formula, symmetry, case, functional, remark, result
GeP3, R-3m, crystal structure from r2SCAN, LAK, -, areal ballistic conductance for transport normal to the (0001) plane 0.400 ×10¹⁵ S/m²; areal ballistic conductance for transport normal to the (10-10) plane 0.280 ×10¹⁵ S/m²; areal ballistic conductance for transport normal to the (11-20) plane 0.290 ×10¹⁵ S/m²; areal ballistic conductance for transport normal to the (10-11) plane 0.321 ×10¹⁵ S/m²
Cu3Au-type HfRh3, -, -, HSE, not checked against measurements, areal ballistic conductance for transport normal to the (001) plane 0.884 ×10¹⁵ S/m²; areal ballistic conductance for transport normal to the (110) plane 0.922 ×10¹⁵ S/m²; areal ballistic conductance for transport normal to the (111) plane 0.960 ×10¹⁵ S/m²; direction-averaged specific Sharvin conductance 0.930 ×10¹⁵ S/m²
CrB4, Immm, "r2SCAN-relaxed structure, a < b < c", HSE, the lattice has imaginary phonons at 295 K in one or more functionals, areal ballistic conductance for transport normal to the (001) plane 0.157 ×10¹⁵ S/m²; areal ballistic conductance for transport normal to the (100) plane 0.0649 ×10¹⁵ S/m²; areal ballistic conductance for transport normal to the (010) plane 0.171 ×10¹⁵ S/m²; areal ballistic conductance for transport normal to the (110) plane 0.105 ×10¹⁵ S/m²; areal ballistic conductance for transport normal to the (101) plane 0.103 ×10¹⁵ S/m²; areal ballistic conductance for transport normal to the (011) plane 0.173 ×10¹⁵ S/m²
TiOsGe, Ima2, "r2SCAN structure, axes c < a < b", r2SCAN + SOC, -, areal ballistic conductance for transport normal to the (001) plane 0.119 ×10¹⁵ S/m²; areal ballistic conductance for transport normal to the (100) plane 0.195 ×10¹⁵ S/m²; areal ballistic conductance for transport normal to the (010) plane 0.107 ×10¹⁵ S/m²; areal ballistic conductance for transport normal to the (110) plane 0.185 ×10¹⁵ S/m²; areal ballistic conductance for transport normal to the (101) plane 0.165 ×10¹⁵ S/m²; areal ballistic conductance for transport normal to the (011) plane 0.121 ×10¹⁵ S/m²
CaIrIn4, Pmma, "relaxed using the r2SCAN functional, b the shortest axis and a the longest", GGA-PBEsol, -, areal ballistic conductance for transport normal to the (111) plane 0.286 ×10¹⁵ S/m²
ScIrGe, Pnma, "structure optimized with r2SCAN, axes chosen so that c > a > b", LAK, -, areal ballistic conductance for transport normal to the (111) plane 0.151 ×10¹⁵ S/m²
RuSb, Pnma, -, r2SCAN + SOC, not checked against measurements, areal ballistic conductance for transport normal to the (001) plane 0.523 ×10¹⁵ S/m²; areal ballistic conductance for transport normal to the (100) plane 0.521 ×10¹⁵ S/m²; areal ballistic conductance for transport normal to the (010) plane 0.679 ×10¹⁵ S/m²; areal ballistic conductance for transport normal to the (110) plane 0.666 ×10¹⁵ S/m²; areal ballistic conductance for transport normal to the (101) plane 0.499 ×10¹⁵ S/m²; areal ballistic conductance for transport normal to the (011) plane 0.682 ×10¹⁵ S/m²
Sc2Pt3Si2, Pbam, "after r2SCAN structural relaxation, unit cell with c < a < b", HSE, -, areal ballistic conductance for transport normal to the (111) plane 0.117 ×10¹⁵ S/m²
L12 NbIr3, -, crystal structure from r2SCAN, r2SCAN + SOC, -, areal ballistic conductance for transport normal to the (001) plane 0.580 ×10¹⁵ S/m²; areal ballistic conductance for transport normal to the (110) plane 0.549 ×10¹⁵ S/m²; areal ballistic conductance for transport normal to the (111) plane 0.561 ×10¹⁵ S/m²
C14 Laves phase YRe2, -, crystal structure from r2SCAN, r²SCAN, -, areal ballistic conductance for transport normal to the (0001) plane 0.608 ×10¹⁵ S/m²; areal ballistic conductance for transport normal to the (10-10) plane 0.481 ×10¹⁵ S/m²; areal ballistic conductance for transport normal to the (11-20) plane 0.498 ×10¹⁵ S/m²; areal ballistic conductance for transport normal to the (10-11) plane 0.555 ×10¹⁵ S/m²
A15 Mo3Si, Pm-3n, -, r²SCAN, not checked against measurements, areal ballistic conductance for transport normal to the (001) plane 0.804 ×10¹⁵ S/m²; areal ballistic conductance for transport normal to the (110) plane 0.767 ×10¹⁵ S/m²; areal ballistic conductance for transport normal to the (111) plane 0.766 ×10¹⁵ S/m²; direction-averaged specific Sharvin conductance 0.781 ×10¹⁵ S/m²
ZrCuSn, Pnma, "r2SCAN structure, axes b < a < c", HSE, -, areal ballistic conductance for transport normal to the (111) plane 0.331 ×10¹⁵ S/m²
CsGa7, R-3m, crystal structure from r2SCAN, r²SCAN, -, areal ballistic conductance for transport normal to the (0001) plane 0.0571 ×10¹⁵ S/m²; areal ballistic conductance for transport normal to the (10-10) plane 0.184 ×10¹⁵ S/m²; areal ballistic conductance for transport normal to the (11-20) plane 0.185 ×10¹⁵ S/m²; areal ballistic conductance for transport normal to the (10-11) plane 0.181 ×10¹⁵ S/m²
NaTl-type LiZn, Fd-3m, -, LAK, not checked against measurements, areal ballistic conductance for transport normal to the (001) plane 0.899 ×10¹⁵ S/m²; areal ballistic conductance for transport normal to the (110) plane 0.874 ×10¹⁵ S/m²; areal ballistic conductance for transport normal to the (111) plane 0.903 ×10¹⁵ S/m²; direction-averaged specific Sharvin conductance 0.891 ×10¹⁵ S/m²
gamma-Nb4N3, I4/mmm, r2SCAN structure, r²SCAN, -, areal ballistic conductance for transport normal to the (001) plane 0.561 ×10¹⁵ S/m²; areal ballistic conductance for transport normal to the (100) plane 0.756 ×10¹⁵ S/m²; areal ballistic conductance for transport normal to the (110) plane 0.717 ×10¹⁵ S/m²; areal ballistic conductance for transport normal to the (101) plane 0.752 ×10¹⁵ S/m²; areal ballistic conductance for transport normal to the (111) plane 0.728 ×10¹⁵ S/m²
ZrIn3, I4/mmm, crystal structure from r2SCAN, HSE, -, areal ballistic conductance for transport normal to the (001) plane 0.235 ×10¹⁵ S/m²; areal ballistic conductance for transport normal to the (100) plane 0.372 ×10¹⁵ S/m²; areal ballistic conductance for transport normal to the (110) plane 0.377 ×10¹⁵ S/m²; areal ballistic conductance for transport normal to the (101) plane 0.368 ×10¹⁵ S/m²; areal ballistic conductance for transport normal to the (111) plane 0.374 ×10¹⁵ S/m²